Calculated properties

PBEsol+D3(BJ) gives Se_Hg (q = 0) (next to 2 Se) in monoclinic Cs2Hg3Se4 [C2/m] (36-atom cell, from the pure elements) (remark: doubtful: it includes the strain energy of another functional's geometry) a defect formation enthalpy ΔH_f of 1.10 eV.
N12-SX gives orthorhombic Cu2S2SeSn [Cmc2_1] a calculated band gap of 0.60 eV.
rev-vdW-DF2 predicts that Va_Ge (q = 0) in orthorhombic GeHfPt [Pnma] (24-atom cell, from the pure elements) (remark: doubtful: it includes the strain energy of another functional's geometry) has a defect formation enthalpy ΔH_f of 1.77 eV.
mBEEF gives Pu_U in tetragonal K2O4U [I4/mmm] (1 in 5) a net spin magnetic moment per cell of 1.999 μB and a highest spin moment of any atom of 2.343 μB.
LDA predicts that trigonal GeO6PbTe(11-20) surface [P312] (7.7 Å film) has an ionization potential of 7.19 eV.
mBEEF gives the (010) surface of Ru3Pt2Ag [Cm] (5.4 Å film) an electronic density of states near the Fermi level (within about 0.2 eV) of 1.046 states/eV per atom.
rMS-RPBEl predicts that W_Pu in hexagonal AlCoPu [P-62m] (1 in 9) (remark: doubtful) has an electronic density of states near the Fermi level (within about 0.4 eV) of 1.809 states/eV per atom, a spin polarisation in the vicinity of the Fermi level of 64.56 %, a net spin magnetic moment per cell of 34.08 μB and a highest spin moment of any atom of 5.033 μB.
HSE06 predicts that cubic CaIrP [P2_13] has an electronic density of states near the Fermi level (within about 0.4 eV) of 0.185 states/eV per atom.